DFT results

crystal  system  functional  remark  change in work function after coating (Δφ) [eV]
clean Cu(111) single-crystal surface  ordered monolayer of the amine C18H39N (R-NH2 → RNH2*, R = octadecyl), areal density 4.55 nm⁻², 1-molecule supercell  optB88-vdW on rev-vdW-DF2 geometries  this kind of calculation missed its lab check; such changes were mostly too negative; noisy by about 0.05 eV  -2.65